DFT results

According to BEEF-vdW + harmonic transition-state theory on rescaled rev-vdW-DF2 geometries and vibrations, S out-diffusion at the Si/Ti-terminated TiSi(210) surface (axes b < c < a, 1.0 S atoms/nm², from its most stable site up to 2.15 Å deep to that on the surface) (remark: not checked against measurements; metastable, as a structure with a displaced host atom lies over 1 eV lower; the saddle leads to a state with a displaced host atom) has a log10 of the rate coefficient in 1/s at 200 °C of 10.9, a log10 of the rate coefficient in 1/s at 300 °C of 11.2 and a log10 of the rate coefficient in 1/s at 400 °C of 11.5.